Simulation summary

Rb2SrZn2S4 (C2/m) | evGW0@r2SCAN | computed bandgap: 4.02 eV
Sc₂V₂O₇ (#12), (010) surface, 8.9 Å film | HISS (remark: doubtful: the cells may differ in a second way, such as a distortion that only some of them made, so their differences needn't come from the stated change) | computed bandgap: 3.49 eV
TiRh₅Ga₄ (#123) | HSE06 | computed bandgap: 0.00 eV
WPt₃ (#59), (100) surface, 9.1 Å film | PBEsol | computed bandgap: 0.00 eV
BaGdO₃ (#167), (101̄0) surface, 7.1 Å film | PBEsol (remark: doubtful: the gap is so narrow that the bands may be crossed or inverted) | computed bandgap: 0.11 eV
Pd₇AlGe₂ (#139), (100) surface, 4.0 Å film | HISS | computed bandgap: 0.00 eV
BiSb₇O₁₄ (#1) | HSE06 | computed bandgap: 3.62 eV
La₃AuGa₃Ge₂ (#189), (101̄0) surface, 12.6 Å film | HSE06 | computed bandgap: 0.00 eV